a-InGaZnO4 cooled at a rate of 3 × 10¹² K/s, O atom (neighbours Ga at 1.88 Å (which has 4 O), Zn at 2.00 Å (3 O), Zn at 2.10 Å (4 O), In at 2.18 Å (5 O); 2.97 Å from the defect) at an O vacancy (charge +2; the missing O was bonded to 1 In, 1 Ga and 2 Zn; nearest metals Zn at 2.2 Å, In at 2.5 Å, Ga at 2.7 Å, Zn at 3.0 Å and In at 3.5 Å); HSE06 ΔSCF on r2SCAN geometries (remark: not checked against measurements; a learned potential made the glass; includes a lasting rearrangement of the glass; without the cell's charged background, about 0.2 eV higher per unit of positive charge); O 1s XPS binding energy shift vs. the mean over O atoms in the defect-free film: 0.87 eV